amorphous SiO2 with 4.1 OH per nm², reaction OH* + pyrrole → NC4H4* + H2O, 1.45 nm² cell, gas at 10 Pa / transition-state theory on r2SCAN+rVV10 (remark: this method missed its lab check on sticking probabilities; an approximate top, which may be no true saddle; one patch of a glass that a learned potential made; the slab has a lower form) / lg(k_rev/s⁻¹), T = 250 °C: 8.7 / decadic logarithm of the reaction probability per incident molecule at 250 °C: -12.3
In-Ga-Zn oxide (amorphous, 10:1:1 metal atomic ratio), Ga atom (bonded to 5 O; 3.44 Å from the defect) at interstitial H (charge +1; as a hydroxyl; nearest metals Zn at 2.2 Å, In at 2.5 Å, In at 2.6 Å, In at 2.7 Å and In at 2.9 Å) / r²SCAN (remark: such values missed their lab check; a learned potential made the glass) / quadrupole interaction constant C_Q of the ⁷¹Ga nucleus: -11.7 MHz / η (EFG): 0.16